We ran HSE06 ΔSCF on r²SCAN+rVV10 geometries on a C atom (in C6H14O3V; bonded to 3 H and C; one of 4 alike) of the adsorbed product of the step O-H* + VO(OiPr)3 → O-VO(OiPr)2* + iPrOH on α-cristobalite SiO<sub>2</sub>(101) slab with single (Q3) silanols at a coverage of 4.9 nm⁻² (adsorbed at an areal density of 0.61/nm²) (remark: not checked against measurements; the product may have lower forms) and found that its core-level C 1s binding-energy shift (relative to C bonded to 3 H and C in gaseous VO(OiPr)3) is 0.19 eV.